First-principles data

TiWV2 (Fm-3m) by PET-OMat-S (machine-learned potential) => energy of formation 0.00 eV per atom
Mo6W (Fmmm), -3% biaxial strain in the (010) plane by PET-MAD-S 1.6 (machine-learned potential) => energy relative to the unstrained cell 32.58 meV/atom, mean in-plane stress, positive in tension -11.29 GPa
Ca2SbTaO6 (I4/m), at 6 GPa by r2SCAN+D3(BJ) => volume 13.0 Å³ per atom
CuLa2P2Se (P-6m2) by GGA-PBEsol => volume 29.5 Å³ per atom
Cs4TlF5 (C2/m) by rev-vdW-DF2 => calculated smallest direct gap 4.574 eV
AlN (P63mc), on the lattice of NbN by r²SCAN => calculated band gap 2.55 eV [observed: unstrained AlN (phase not stated): band gap = 6.28 eV (5 K, direct, optical absorption)]
InBi3Se3Te3, 2D sheet by WC => calculated band gap 0.69 eV
TiHfY2O7 (Cm), at 10 GPa by MACE-MPA-0 (machine-learned potential) => volume 12.0 Å³ per atom
ordered ZrS0.5Se1.5 (P-3m1), P-3m1 order with 25% unlike pairs by r²SCAN (remark: doubtful: it includes the strain energy of another functional's geometry) => energy of formation -1.62 eV per atom
Ge2BiGaTe5 (P3m1) by r2SCAN+rVV10 => volume 29.1 Å³ per atom
Tl2Cs2BrCl5 (I4mm), -3.6% uniaxial strain along [100], other dimensions held by GGA-PBEsol => mean distance to the nearest neighbour 2.862 Å, shortest distance from Tl to its first shell of neighbours 2.582 Å, longest distance from Tl to its first shell of neighbours 3.065 Å
perovskite TaKO3, -3.6% biaxial strain in the (001) plane by GGA-PBEsol => lowest optical phonon at the zone centre (negative if imaginary) -196.6 cm⁻¹, mean electronic relative permittivity 5.431, long-wavelength refractive index (mean over directions) 2.331, birefringence (extraordinary less ordinary index) 0.027 [observed: unstrained TaKO3 (Pm-3m): electronic permittivity = 4.592; unstrained TaKO3 (cubic perovskite, Pm-3m): refractive index = 2.24 (at 633 nm, 298 K)]
Cd3ZnSe4 (P3m1), -1.5% biaxial strain in the (0001) plane by GGA-PBEsol => lattice constant a 4.153 Å, lattice constant c 14.07 Å, density 5.676 g/cm³, mean distance to the nearest neighbour 2.550 Å, shortest distance from Zn to its first shell of neighbours 2.441 Å, longest distance from Zn to its first shell of neighbours 2.505 Å
CdCu2SiO4 (P-3m1) by SevenNet-l3i5 (machine-learned potential) => elastic constant C44 5.90 GPa
ordered Zn0.5Cd0.5S (P4/mmm) by GGA-PBE => energy of formation -0.51 eV per atom
ordered Hf0.5Zr0.5S2 (P-3m1), at 2 GPa by LDA => volume 19.9 Å³ per atom
CuPtCo (P3m1), -1.6% biaxial strain in the (0001) plane by LDA => net moment 0.60 μB per atom
Co2SiO5 (Cmc21) by PBE+U => net moment 0.00 μB per atom
L12 PdCu3 (Pm-3m), +2% biaxial strain in the (111) plane by r2SCAN+SOC => density of states within about 0.2 eV of the Fermi level 0.336 states/eV per atom, mean Fermi velocity 7.073 10⁵ m/s, energy relative to the unstrained cell 8.646 meV/atom, mean in-plane stress, positive in tension 5.197 GPa
In6Au6Zr3Hf (I-42m), -1.6% biaxial strain in the (001) plane by GGA-PBE => strain normal to the (001) plane 1.927 %
GaYN2 (P-4m2) by GGA-PBEsol => volume 14.4 Å³ per atom
beta-Ag2Te (P21/c), +4.5% biaxial strain in the (001) plane by GGA-PBE => energy relative to the unstrained cell 16.57 meV/atom, mean in-plane stress, positive in tension 2.009 GPa
ordered Hg0.5Cd0.5Te (P63mc) by MACE-MPA-0 (machine-learned potential) (remark: without LO-TO splitting) => top optical phonon 145 cm⁻¹
HfZrN2 (P-6m2), -3% uniaxial strain along [0001] by GGA-PBEsol => volume 11.4 Å³ per atom
brookite TiO2 (Pbca), -3% uniaxial strain along [010] by PET-OMAD-S+D3(BJ) (machine-learned potential) => energy relative to the unstrained cell 4.328 meV/atom, uniaxial stress, positive in tension -4.154 GPa
In2S3 (R-3m) by HSE06@PBE => calculated smallest direct gap 1.699 eV [observed: In2S3 (β, I41/amd): smallest direct gap = 2.03 eV (300 K, optical)]
LuLaO3 (C2/m), +1.5% uniaxial strain along [010] by PBE+D3 => calculated band gap 3.94 eV [observed: unstrained LuLaO3 (perovskite, Pnma): optical gap = 5.6 eV]
InGaP2 (P-4m2), on the lattice of InGaAs2 by LDA => elastic constant C33 82.95 GPa, elastic constant C44 45.89 GPa, Poisson's ratio (Hill average) 0.163, longitudinal speed of sound in a polycrystal 4.806 km/s, transverse speed of sound in a polycrystal 3.049 km/s, elastic Debye temperature 340.7 K
CdAu2Ca (Fm-3m), on the lattice of CaPd2Cd by GGA-PBEsol => bulk modulus 130 GPa
AgYOS (P3m1) by GGA-PBEsol => lowest optical phonon at the zone centre (negative if imaginary) -80.55 cm⁻¹
GaZn2AgO4 (P2/m), +2.4% uniaxial strain along [001], other dimensions held by GGA-PBEsol => mean electron mass 0.37 electron masses
AlGaInSb3 (P3m1) by GGA-PBE => shear modulus (Hill average) 24.21 GPa, Young's modulus (Hill average) 61.08 GPa, elastic constant C11 78.32 GPa, elastic constant C12 27.30 GPa, elastic constant C13 22.04 GPa, elastic constant C33 85.06 GPa